Simulation summary

RPBE ΔSCF on r²SCAN+rVV10 geometries gives a surface Pt atom (bonded to 9 Pt, and to 2 C of the adsorbate; 0.2 Å above the adsorbate-free surface's top heavy atom) beside intact adsorbed hexafluoroacetylacetone (enol) on bare Pt(111) (coverage 0.94 per nm²) (remark: its lab check passed, but had no case like this) a core-level Pt 4f7/2 binding energy (from the Fermi level, calibrated to one measured line) of 71.55 eV and a core-level Pt 4f7/2 binding-energy shift (relative to the substrate's own line) of 0.49 eV.